Simulation summary

Crystal, Case, Theory, Remark, Core-level Sn 3d5/2 binding-energy shift (relative to Sn bonded to 4 N in gaseous Sn(NMe2)4) [eV]
hydroxylated rutile SnO2(110) with surface densities of 4.7 terminal and 4.7 bridging OH per nm², "Sn atom (in C2H8NOSn; bonded to O and N, and to 3 O of the surface) of the adsorbed product of the step (O)2Sn(NMe2)2* + H2O → (O)2Sn(NMe2)(OH)* + HNMe2 (earlier: Sn(NMe2)4 binds at O-H and loses NMe2 as HNMe2, then the grafted group loses NMe2 as HNMe2 to another O-H), coverage 0.78 per nm²", PBEsol ΔSCF on r2SCAN+rVV10 geometries, "not checked against measurements; one NMe2 had taken a further hydrogen beforehand, which the equation doesn't show; the product may have lower forms", 0.85